DFT results

Q: What does r2SCAN on r2SCAN+rVV10 geometries give for a surface O atom (bonded to Si, and to W of the adsorbate; 0.3 Å below the adsorbate-free surface's top heavy atom) beside the adsorbed product of the step O-WCl4* + BEt3 → O-WEtCl3* + BEt2Cl (earlier: WCl5 binds at O-H and loses Cl as HCl) on silanol-terminated SiO2 (α-cristobalite, (101) face) with 4.9 single ≡Si–OH sites per nm² (at a coverage of 0.61/nm²) (remark: the product may have lower forms)?
A: The atoms-in-molecules (AIM) charge on O in the ground state is -1.29 e and the net Bader charge of the core-ionized oxygen atom, core-hole charge included is -0.80 e.

Task: estimate the r2SCAN meta-GGA result for an O atom (bonded to 2 Zr at 1.96 to 2.11 Å with an angle of 120°; 1.4 Å from the defect's centre; 4.3 Å into the amorphous ZrO2 from the electrode's outer plane) at an O vacancy (4.1 Å into the amorphous ZrO2 from the electrode's outer plane) in a stack of a-ZrO2 between two TiN(001) contacts (5.2 extra O/nm²) (remark: one small model of the interface; includes a wider rearrangement of the stack; atoms move off their sites; a lower structure may be missing).
Answer: oxygen net charge from Bader partitioning of the ground-state density -1.32 e and on-site electron population difference, core-hole state minus ground state, in bands within ~1 eV of E_F 0.00

Task: estimate the r2SCAN on r2SCAN+rVV10 geometries result for an O atom (bonded to O, and to As of the surface) of intact adsorbed O3 on clean (110)-oriented In0.5Ga0.5As surface (at a coverage of 0.69/nm²) (remark: the alloy is an ordered stand-in; at best metastable, as a reacted form is lower; less sure, as electrons probably drifted into a level that the hole pulls down).
Answer: net Bader charge of the core-ionized oxygen atom, core-hole charge included -0.35 e and increase in the adsorbate's Bader electron population with the core hole (an overestimate of the charge transfer) 0.59

Q: What does r2SCAN on r2SCAN+rVV10 geometries give for an O atom (in C5HF6O2; bonded to C; accepting 2 H bonds from O) of reacted hexafluoroacetylacetone (enol) (split into C5HF6O2 (on Hf) and H (on O)) on hydroxylated monoclinic HfO2(001), with 7.6 bridging OH per nm² (coverage 0.95 per nm²) (remark: other products may be lower)?
A: The atoms-in-molecules (AIM) charge on O in the ground state is -1.19 e, the net Bader charge of the core-ionized oxygen atom, core-hole charge included is -0.72 e and the increase in the adsorbate's Bader electron population with the core hole (an overestimate of the charge transfer) is 0.13.